{"formula": "K2BaPtO4", "sg": "I-4m2", "case": "+2% (001) biaxial strain", "xc": "WC", "mean density of states in a window of roughly ±0.2 eV centred on EF [states/eV per atom]": 1.366, "strain energy Es [meV atom⁻¹]": 7.727, "average of the two in-plane principal stresses (tension taken as positive) [GPa]": 3.286}
{"formula": "HfZrTiTe6", "sg": "Cm", "xc": "v2-sregTM", "mean density of states in a window of roughly ±0.2 eV centred on EF [states/eV per atom]": 0.316}
{"formula": "Ta5WMo4", "sg": "P4/mmm", "xc": "AM05", "mean density of states in a window of roughly ±0.2 eV centred on EF [states/eV per atom]": 0.731}
{"formula": "TiMo2Al2", "sg": "P4/mbm", "xc": "HSE12", "mean density of states in a window of roughly ±0.2 eV centred on EF [states/eV per atom]": 0.106}
{"formula": "ScAgLi2", "sg": "Fm-3m", "case": "using the ScAgZn2 cell parameters", "xc": "DFT (PBEsol)", "mean density of states in a window of roughly ±0.2 eV centred on EF [states/eV per atom]": 1.292, "mean Fermi speed [10⁵ m/s]": 2.591}
{"formula": "Ti4CoAg3", "sg": "P4/mmm", "xc": "DFT-LDA", "mean density of states in a window of roughly ±0.2 eV centred on EF [states/eV per atom]": 1.524, "largest on-site spin moment [Bohr magnetons]": 0.000, "spin polarization near the Fermi level [%]": 5.77}
{"formula": "Nb3CrAl2B2", "sg": "P3m1", "case": "using the Nb3CrAl2C2 cell parameters", "xc": "r2SCAN meta-GGA", "mean density of states in a window of roughly ±0.2 eV centred on EF [states/eV per atom]": 0.450, "shear modulus (VRH average) [GPa]": 121.7, "aggregate Young's modulus Y (VRH) [GPa]": 303.1, "elastic stiffness constant C11 [GPa]": 343.6, "elastic stiffness constant C12 [GPa]": 117.3, "elastic stiffness constant C13 [GPa]": 139.7}
{"formula": "Hf2ZrVMn2Si4", "sg": "Cm", "xc": "MGGAC", "remark": "doubtful: the average over energy may be far from the value at the Fermi level itself, and can even change the other way", "mean density of states in a window of roughly ±0.2 eV centred on EF [states/eV per atom]": 0.610}
{"formula": "FeTi2Ga2", "sg": "P4/mbm", "case": "+3% (001) biaxial strain", "xc": "PBEsol+SOC", "mean density of states in a window of roughly ±0.2 eV centred on EF [states/eV per atom]": 0.670, "largest on-site spin moment [Bohr magnetons]": 1.835, "maximum absolute local orbital moment [Bohr magnetons]": 0.058}
{"formula": "ZrPt6Ag", "sg": "P4/mmm", "case": "-1.2% (001) biaxial strain", "xc": "MS-PBEl", "mean density of states in a window of roughly ±0.2 eV centred on EF [states/eV per atom]": 0.798, "strain energy Es [meV atom⁻¹]": 4.228, "average of the two in-plane principal stresses (tension taken as positive) [GPa]": -3.861}
{"formula": "ε-Ti2N", "sg": "P42/mnm", "case": "+2.4% (110) biaxial strain", "xc": "r²SCAN+rVV10", "mean density of states in a window of roughly ±0.2 eV centred on EF [states/eV per atom]": 0.482}
{"formula": "TiNi4Al3", "sg": "I4/mmm", "case": "using the TiNi4In3 cell parameters", "xc": "DFT (PBEsol)", "mean density of states in a window of roughly ±0.2 eV centred on EF [states/eV per atom]": 0.513}